Task: estimate the rev-vdW-DF2 result for the reaction WH2Cp2(g) + 10 H2O2(g) → W(s) + 10 CO2(g) + 16 H2(g) (remark: this method missed its lab check, putting depositions too far uphill).
Answer: electronic reaction energy -26.75 eV, reaction free energy with each gas at 1 bar (200 °C) -37.98 eV, reaction free energy with each gas at 1 bar (300 °C) -39.73 eV and reaction free energy with each gas at 1 bar (400 °C) -41.51 eV

Task: estimate the rev-vdW-DF2 result for the reaction Co(tmeda)Cl2(g) + 1/2 (CH3)3CNH2(g) → Co(s) + 5/6 tmeda(g) + 1/2 CH3C(CH2)NH2(g) + 7/12 C2H4(g) + 1/3 HCN(g) + 2 HCl(g) (tmeda: tetramethylethylenediamine) (remark: this method missed its lab check, putting depositions too far uphill).
Answer: electronic reaction energy 2.40 eV, reaction free energy with each gas at 1 bar (200 °C) 0.08 eV, reaction free energy with each gas at 1 bar (300 °C) -0.32 eV and reaction free energy with each gas at 1 bar (400 °C) -0.73 eV

Q: What does rev-vdW-DF2 give for the overall reaction Mo(N(CH3)2)4(g) + 2 SiH3CH3(g) → MoSi2(s) + 4 CH3NCH2(g) + 4 H2(g) + 2 CH4(g) (remark: this method missed its lab check, putting depositions too far uphill)?
A: The electronic reaction energy is 0.93 eV, the reaction free energy with each gas at 1 bar (200 °C) is -4.05 eV, the reaction free energy with each gas at 1 bar (300 °C) is -4.96 eV and the reaction free energy with each gas at 1 bar (400 °C) is -5.86 eV.

Q: What does r²SCAN+rVV10//rev-vdW-DF2 give for the reaction Pt(acac)2(g) + Si2H6(g) → Pt(s) + 2 SiH3OC(CH3)(CHC(CH3)(O))(g) (acac: acetylacetonate) (remark: this method missed its lab check, putting depositions too far uphill)?
A: The electronic reaction energy is -2.20 eV, the reaction free energy with each gas at 1 bar (200 °C) is -2.27 eV, the reaction free energy with each gas at 1 bar (300 °C) is -2.28 eV and the reaction free energy with each gas at 1 bar (400 °C) is -2.30 eV.

Task: estimate the rev-vdW-DF2 result for the reaction Ni(EtCp)2(g) + 2 SiH3N(CH3)2(g) → NiSi2(s) + 2 cyclo[C(CHCH3)CHCHCHCH](g) + 2 HN(CH3)2(g) + 3 H2(g) (remark: this method missed its lab check, putting depositions too far uphill).
Answer: electronic reaction energy 0.54 eV, reaction free energy with each gas at 1 bar (200 °C) -2.11 eV, reaction free energy with each gas at 1 bar (300 °C) -2.60 eV and reaction free energy with each gas at 1 bar (400 °C) -3.11 eV

Task: estimate the RPBE//rev-vdW-DF2 result for the reaction 3 HfI4(g) + 4 (CH3)2NNH2(g) → Hf3N4(s) + 4 CH3NCH2(g) + 12 HI(g) (remark: this method missed its lab check, putting depositions too far uphill).
Answer: electronic reaction energy 6.60 eV, reaction free energy with each gas at 1 bar (200 °C) -1.00 eV, reaction free energy with each gas at 1 bar (300 °C) -2.18 eV and reaction free energy with each gas at 1 bar (400 °C) -3.37 eV

Q: What does optB88-vdW//rev-vdW-DF2 give for the reaction Ir(EtCp)(chd)(g) + 3/2 O3(g) → Ir(s) + cyclo[C(CHCH3)CHCHCHCH](g) + C6H6(g) + 3/2 O2(g) + 3/2 H2O(g) (chd: 1,3-cyclohexadiene) (remark: this method missed its lab check, putting depositions too far uphill)?
A: The electronic reaction energy is -5.32 eV, the reaction free energy with each gas at 1 bar (200 °C) is -7.36 eV, the reaction free energy with each gas at 1 bar (300 °C) is -7.76 eV and the reaction free energy with each gas at 1 bar (400 °C) is -8.16 eV.

Q: What does rev-vdW-DF2 give for the reaction Sc(acac)3(g) + 1/2 Si2H6(g) → ScSi(s) + 9/4 CH3C(O)CHCCH2(g) + 15/4 CO(g) + 21/4 H2(g) (acac: acetylacetonate) (remark: this method missed its lab check, putting depositions too far uphill)?
A: The electronic reaction energy is 14.62 eV, the reaction free energy with each gas at 1 bar (200 °C) is 6.42 eV, the reaction free energy with each gas at 1 bar (300 °C) is 4.99 eV and the reaction free energy with each gas at 1 bar (400 °C) is 3.55 eV.

Q: What does r²SCAN+rVV10//rev-vdW-DF2 give for the reaction Ni(acac)2(g) + 12 N2O(g) → Ni(s) + 6 CO2(g) + 4 CO(g) + 7 H2(g) + 12 N2(g) (acac: acetylacetonate) (remark: this method missed its lab check, putting depositions too far uphill)?
A: The electronic reaction energy is -20.95 eV, the reaction free energy with each gas at 1 bar (200 °C) is -33.85 eV, the reaction free energy with each gas at 1 bar (300 °C) is -36.09 eV and the reaction free energy with each gas at 1 bar (400 °C) is -38.36 eV.

Task: estimate the RPBE//rev-vdW-DF2 result for the reaction Co(iPr-amd)2(g) + 2/3 Si3H8(g) → CoSi2(s) + 2 HiPr-amd(g) + 5/3 H2(g) (HiPr-amd: N,N'-diisopropylacetamidine, iPr-amd: N,N'-diisopropylacetamidinate) (remark: this method missed its lab check, putting depositions too far uphill).
Answer: electronic reaction energy -3.33 eV, reaction free energy with each gas at 1 bar (200 °C) -4.41 eV, reaction free energy with each gas at 1 bar (300 °C) -4.65 eV and reaction free energy with each gas at 1 bar (400 °C) -4.90 eV

Q: What does r²SCAN+rVV10//rev-vdW-DF2 give for the reaction Mo(N(CH3)2)4(g) + 32/13 BH3(g) → Mo(s) + 32/13 BH2N(CH3)2(g) + 8/13 HN(CH3)2(g) + 6/13 N2(g) + 24/13 CH4(g) (remark: this method missed its lab check, putting depositions too far uphill)?
A: The electronic reaction energy is -6.83 eV, the reaction free energy with each gas at 1 bar (200 °C) is -7.85 eV, the reaction free energy with each gas at 1 bar (300 °C) is -8.10 eV and the reaction free energy with each gas at 1 bar (400 °C) is -8.34 eV.

Q: What does optB88-vdW//rev-vdW-DF2 give for the reaction Ru(acac)3(g) + 23/2 O3(g) → Ru(s) + 15 CO2(g) + 21/2 H2O(g) (acac: acetylacetonate) (remark: this method missed its lab check, putting depositions too far uphill)?
A: The electronic reaction energy is -86.30 eV, the reaction free energy with each gas at 1 bar (200 °C) is -94.69 eV, the reaction free energy with each gas at 1 bar (300 °C) is -96.50 eV and the reaction free energy with each gas at 1 bar (400 °C) is -98.27 eV.

Task: estimate the r²SCAN+rVV10//rev-vdW-DF2 result for the reaction CoSi(s) + CoCp2(g) → Co2Si(s) + 15/2 C(s) + 5/2 CH4(g) (remark: this method missed its lab check, putting depositions too far uphill).
Answer: electronic reaction energy -5.13 eV, reaction free energy with each gas at 1 bar (200 °C) -5.80 eV, reaction free energy with each gas at 1 bar (300 °C) -5.93 eV and reaction free energy with each gas at 1 bar (400 °C) -6.04 eV

Q: What does rev-vdW-DF2 give for the reaction 2 MoF6(g) + 4 (CH3)2NNH2(g) → Mo2N(s) + 4 CH3NCH2(g) + 3/2 N2(g) + 12 HF(g) (remark: this method missed its lab check, putting depositions too far uphill)?
A: The electronic reaction energy is 3.97 eV, the reaction free energy with each gas at 1 bar (200 °C) is -5.02 eV, the reaction free energy with each gas at 1 bar (300 °C) is -6.70 eV and the reaction free energy with each gas at 1 bar (400 °C) is -8.40 eV.

Task: estimate the RPBE//rev-vdW-DF2 result for the reaction Ti(C6H6)2(g) + 3/2 N2H4(g) → TiN(s) + 2 C6H6(g) + 2 NH3(g) (remark: this method missed its lab check, putting depositions too far uphill).
Answer: electronic reaction energy -5.70 eV, reaction free energy with each gas at 1 bar (200 °C) -6.71 eV, reaction free energy with each gas at 1 bar (300 °C) -6.90 eV and reaction free energy with each gas at 1 bar (400 °C) -7.09 eV